When In3NaAs2Se2 (P-4m2) is calculated with SG4, the shear modulus (Hill average) is 11.66 GPa, the Young's modulus (Hill average) is 31.84 GPa, the elastic constant C11 is 72.79 GPa, the elastic constant C12 is 16.41 GPa and the elastic constant C13 is 30.07 GPa.
We ran PET-MAD-S 1.6 (machine-learned potential) on RhTa (R-3m) and found that its shear modulus (Hill average) is 44.04 GPa, its Young's modulus (Hill average) is 123.7 GPa, its energy relative to the Pmma structure is 189.0 meV/atom, its Poisson's ratio (Hill average) is 0.405, its longitudinal speed of sound in a polycrystal is 4.313 km/s and its transverse speed of sound in a polycrystal is 1.726 km/s.
We ran PET-OMAD-S (machine-learned potential) on Si4CSn2Ge (P1) (remark: doubtful: it relaxed to a cell whose proportions differ from the given one's by over 8%) and found that its shear modulus (Hill average) is 21.17 GPa, its Young's modulus (Hill average) is 56.94 GPa, its highest zone-centre vibration of the computed cell is 815.1 cm⁻¹, its energy relative to the Cm order with 100% unlike pairs is -82.62 meV/atom, its Poisson's ratio (Hill average) is 0.345 and its longitudinal speed of sound in a polycrystal is 4.394 km/s.
When Cd2BeS2Se (Imm2) is calculated with PET-MAD-S 1.6 (machine-learned potential), the shear modulus (Hill average) is 25.39 GPa, the Young's modulus (Hill average) is 67.43 GPa, the Poisson's ratio (Hill average) is 0.328, the longitudinal speed of sound in a polycrystal is 4.586 km/s, the transverse speed of sound in a polycrystal is 2.321 km/s and the elastic Debye temperature is 275.9 K.
We ran PET-OMat-S (machine-learned potential) on NiSiP2 (Ima2) and found that its shear modulus (Hill average) is 27.15 GPa, its Young's modulus (Hill average) is 75.00 GPa, its highest zone-centre vibration of the computed cell is 489.1 cm⁻¹, its energy relative to the P-4m2 order is 16.97 meV/atom, its Poisson's ratio (Hill average) is 0.381 and its longitudinal speed of sound in a polycrystal is 6.253 km/s.
When Hg2STe (Pmc21) is calculated with PET-OMat-S (machine-learned potential), the shear modulus (Hill average) is 11.95 GPa, the Young's modulus (Hill average) is 32.68 GPa, the Poisson's ratio (Hill average) is 0.367, the longitudinal speed of sound in a polycrystal is 2.786 km/s, the transverse speed of sound in a polycrystal is 1.276 km/s and the elastic Debye temperature is 135.2 K.
We ran PET-MAD-S 1.6 (machine-learned potential) on Rh7Zn (Fm-3m) and found that its shear modulus (Hill average) is 131.6 GPa, its Young's modulus (Hill average) is 331.7 GPa, its elastic constant C11 is 357.1 GPa, its elastic constant C12 is 167.8 GPa, its elastic constant C44 is 164.1 GPa and its Poisson's ratio (Hill average) is 0.261.
We ran PET-OMat-S (machine-learned potential) on Co2MnPd (P4/nmm) and found that its shear modulus (Hill average) is 73.42 GPa, its Young's modulus (Hill average) is 189.6 GPa, its elastic constant C11 is 215.8 GPa, its elastic constant C12 is 106.1 GPa, its elastic constant C13 is 130.4 GPa and its elastic constant C33 is 198.5 GPa.
We ran DFT (r2SCAN) on CdLi2SiS2Te2 (C2) and found that its shear modulus (Hill average) is 16.41 GPa, its Young's modulus (Hill average) is 42.87 GPa, its Poisson's ratio (Hill average) is 0.306, its longitudinal speed of sound in a polycrystal is 3.874 km/s and its transverse speed of sound in a polycrystal is 2.046 km/s.
When CuSrSeF (P4/nmm) is calculated with DFT (PBEsol), the shear modulus (Hill average) is 30.12 GPa, the Young's modulus (Hill average) is 78.70 GPa, the elastic constant C11 is 132.5 GPa, the elastic constant C12 is 31.77 GPa and the elastic constant C13 is 50.53 GPa.
When Ag2CdSnSSe3 (Amm2) is calculated with PET-OMAD-S (machine-learned potential), the shear modulus (Hill average) is 11.13 GPa, the Young's modulus (Hill average) is 31.07 GPa, the highest zone-centre vibration of the computed cell is 310.0 cm⁻¹, the energy relative to the Cm order is 49.23 meV/atom, the Poisson's ratio (Hill average) is 0.396 and the longitudinal speed of sound in a polycrystal is 3.387 km/s.
We ran PET-OMat-S+D3(BJ) (machine-learned potential) on Cs4Au2PBi (Amm2) and found that its shear modulus (Hill average) is 5.93 GPa, its Young's modulus (Hill average) is 16.02 GPa, its Poisson's ratio (Hill average) is 0.350, its longitudinal speed of sound in a polycrystal is 2.030 km/s, its transverse speed of sound in a polycrystal is 0.976 km/s and its elastic Debye temperature is 96.46 K.
When Rb2SiH6 (Fm-3m) is calculated with PET-MAD-S 1.6 (machine-learned potential), the shear modulus (Hill average) is 6.54 GPa, the Young's modulus (Hill average) is 17.58 GPa, the elastic constant C11 is 27.96 GPa, the elastic constant C12 is 14.09 GPa, the elastic constant C44 is 6.30 GPa and the Poisson's ratio (Hill average) is 0.343.
When SnRe3S4Te4 (R3m) is calculated with MACE-MPA-0 (machine-learned potential), the shear modulus (Hill average) is 13.54 GPa, the Young's modulus (Hill average) is 34.38 GPa, the elastic constant C11 is 75.68 GPa, the elastic constant C12 is 30.22 GPa, the elastic constant C13 is 12.26 GPa and the elastic constant C33 is 19.55 GPa.
When Ni6Pd5Ir (Pmm2) is calculated with MACE-MPA-0 (machine-learned potential), the shear modulus (Hill average) is 54.86 GPa, the Young's modulus (Hill average) is 149.6 GPa, the Poisson's ratio (Hill average) is 0.363, the longitudinal speed of sound in a polycrystal is 4.760 km/s, the transverse speed of sound in a polycrystal is 2.207 km/s and the elastic Debye temperature is 313.0 K.
When ZrLi2Rb2Te4 (C222) is calculated with DFT (r2SCAN), the shear modulus (Hill average) is 7.83 GPa, the Young's modulus (Hill average) is 19.78 GPa, the Poisson's ratio (Hill average) is 0.263, the longitudinal speed of sound in a polycrystal is 2.474 km/s and the transverse speed of sound in a polycrystal is 1.403 km/s.
When ZnTi5Si2 (I4/mmm) is calculated with PET-OMAD-S (machine-learned potential), the shear modulus (Hill average) is 52.58 GPa, the Young's modulus (Hill average) is 137.1 GPa, the elastic constant C11 is 155.4 GPa, the elastic constant C12 is 98.93 GPa, the elastic constant C13 is 95.57 GPa and the elastic constant C33 is 158.5 GPa.
When TiNb3Co7Ni (R3m) is calculated with PET-OMat-S (machine-learned potential), the shear modulus (Hill average) is 107.9 GPa, the Young's modulus (Hill average) is 273.0 GPa, the elastic constant C11 is 349.2 GPa, the elastic constant C12 is 125.0 GPa, the elastic constant C13 is 111.9 GPa and the elastic constant C33 is 347.3 GPa.
When Sc2Ge2O7 (C2/m) (at 9 GPa) is calculated with DFT (PBEsol), the shear modulus (Hill average) is 54.01 GPa, the Young's modulus (Hill average) is 146.0 GPa, the Poisson's ratio (Hill average) is 0.352, the longitudinal speed of sound in a polycrystal is 7.273 km/s and the transverse speed of sound in a polycrystal is 3.477 km/s.
When LaZrAs2 (R-3m) is calculated with SevenNet-l3i5 (machine-learned potential), the shear modulus (Hill average) is 40.37 GPa, the Young's modulus (Hill average) is 105.1 GPa, the elastic constant C11 is 134.6 GPa, the elastic constant C12 is 49.58 GPa, the elastic constant C13 is 73.95 GPa and the elastic constant C33 is 133.8 GPa.
We ran PET-OMat-S (machine-learned potential) on Sr2Mn2CP2 (C2/m) and found that its shear modulus (Hill average) is 38.49 GPa, its Young's modulus (Hill average) is 97.60 GPa, its Poisson's ratio (Hill average) is 0.268, its longitudinal speed of sound in a polycrystal is 5.056 km/s, its transverse speed of sound in a polycrystal is 2.847 km/s and its elastic Debye temperature is 360.2 K.
When TlLaSe2 (R-3m) is calculated with PET-OMat-S (machine-learned potential), the shear modulus (Hill average) is 18.46 GPa, the Young's modulus (Hill average) is 46.91 GPa, the elastic constant C11 is 62.00 GPa, the elastic constant C12 is 19.90 GPa, the elastic constant C13 is 23.71 GPa and the elastic constant C33 is 49.04 GPa.
When SrSnSe2 (P4/mmm) is calculated with MACE-MPA-0 (machine-learned potential), the shear modulus (Hill average) is 22.15 GPa, the Young's modulus (Hill average) is 56.90 GPa, the energy relative to the Cm structure is 7.82 meV/atom, the Poisson's ratio (Hill average) is 0.285, the longitudinal speed of sound in a polycrystal is 3.789 km/s and the transverse speed of sound in a polycrystal is 2.079 km/s.
We ran MACE-MPA-0 (machine-learned potential) on PuRbCO5 (P63/mmc) and found that its shear modulus (Hill average) is 21.01 GPa, its Young's modulus (Hill average) is 52.32 GPa, its elastic constant C11 is 104.8 GPa, its elastic constant C12 is 52.73 GPa, its elastic constant C13 is 7.86 GPa and its elastic constant C33 is 32.79 GPa.